Simulation summary

| Crystal | Case | Method | Remark | Result |
|---|---|---|---|---|
| amorphous multicomponent oxide with In, Ga and Zn cations in a mole ratio of 5:1:3 | Zn atom (with a share of the trapped electrons; neighbours O at 1.89, 2.01 and 2.03 Å; nearest metal In at 2.64 Å; 3.81 Å from the defect) at interstitial H (charge -1; as a hydroxyl; nearest metals Ga at 2.4 Å, Ga at 2.5 Å, In at 2.6 Å, Zn at 3.0 Å and In at 3.1 Å) | r2SCAN | such values missed their lab check; a learned potential made the glass; it may ionize in a larger cell; metals trap two of the electrons, and in HSE06 such forms are almost never as stable as charge +1; includes a lasting rearrangement of the glass | ⁶⁷Zn quadrupole coupling constant (C_Q) -22.8 MHz; EFG tensor asymmetry 0.51 |
| gallium zinc oxide (amorphous, 1 Ga per 5 Zn) | Zn atom (bonded to 4 O; 3.74 Å from the defect) at an O vacancy (charge +2; the missing O was bonded to 4 Zn; nearest metals Zn at 2.4 Å, Zn at 2.5 Å, Zn at 2.5 Å, Zn at 2.7 Å and Zn at 3.6 Å) | HSE06 on r2SCAN geometries | such values missed their lab check; a learned potential made the glass | ⁶⁷Zn quadrupole coupling constant (C_Q) -24.6 MHz |
| a-InGaZnO4 at a low density of 5.53 g/cm³ | Zn atom (bonded to 3 O and 1 H; to 3 O without the defect; 1.72 Å from the defect) at interstitial H (charge -1; as H on metal; nearest metals Zn at 1.7 Å, Zn at 1.7 Å, Ga at 3.3 Å, Zn at 3.5 Å and In at 3.7 Å) | r2SCAN | such values missed their lab check; a learned potential made the glass; usually not the lowest form at this charge | ⁶⁷Zn quadrupole coupling constant (C_Q) -15.1 MHz; EFG tensor asymmetry 0.33 |
| amorphous multicomponent oxide with In, Ga and Zn cations in a mole ratio of 4:2:3 | Zn atom (bonded to 3 O and 1 H; to 4 O without the defect; 1.71 Å from the defect) at an O vacancy holding one H (charge +1; as H on metal; the missing O was bonded to 1 In, 1 Ga and 2 Zn; nearest metals Zn at 1.8 Å, Zn at 2.1 Å, In at 2.5 Å, Ga at 2.9 Å and Zn at 3.4 Å) | HSE06 on r2SCAN geometries | such values missed their lab check; a learned potential made the glass | ⁶⁷Zn quadrupole coupling constant (C_Q) 28.9 MHz |
| indium zinc oxide (amorphous, 1 In per 3 Zn) | Zn atom (bonded to 4 O; 3.85 Å from the defect) at interstitial H (charge -1; as a hydroxyl; nearest metals Zn at 2.3 Å, Zn at 2.4 Å, Zn at 2.5 Å, Zn at 2.7 Å and Zn at 2.9 Å) | LAK on r2SCAN geometries | such values missed their lab check; a learned potential made the glass; it may ionize in a larger cell; metals trap two of the electrons, and in HSE06 such forms are almost never as stable as charge +1; includes a lasting rearrangement of the glass | ⁶⁷Zn quadrupole coupling constant (C_Q) 24.6 MHz |
| gallium zinc oxide (amorphous, 1 Ga per 2 Zn) | Zn atom (bonded to 4 O; 3.89 Å from the defect) at an O vacancy (charge 0; the missing O was bonded to 2 Ga and 1 Zn; nearest metals Ga at 1.5 Å, Ga at 1.6 Å, Zn at 2.0 Å, Zn at 2.7 Å and Zn at 3.6 Å) | LAK on r2SCAN geometries | such values missed their lab check; a learned potential made the glass | ⁶⁷Zn quadrupole coupling constant (C_Q) 12.4 MHz |
| amorphous multicomponent oxide with In, Ga and Zn cations in a mole ratio of 3:1:2 | Zn atom (bonded to 4 O at 1.94 to 2.08 Å), defect-free, melt-quenched sample 1 | r2SCAN with semicore states | such values missed their lab check; a learned potential made the glass | ⁶⁷Zn quadrupole coupling constant (C_Q) 17.4 MHz |
| amorphous In-Ga-Zn oxide (In:Ga:Zn = 2:1:1) | Zn atom (neighbours O at 1.95, 2.03 and 2.05 Å; H at 1.65 Å; nearest metal Zn at 2.97 Å; 1.65 Å from the defect) at an O vacancy holding one H (charge +1; as H on metal; the missing O was bonded to 1 In, 1 Ga and 1 Zn; nearest metals Zn at 1.7 Å, In at 2.1 Å, Ga at 2.5 Å, Ga at 3.0 Å and Zn at 3.6 Å) | LAK on r2SCAN geometries | such values missed their lab check; a learned potential made the glass; includes a lasting rearrangement of the glass | ⁶⁷Zn quadrupole coupling constant (C_Q) 20.3 MHz; EFG tensor asymmetry 0.25 |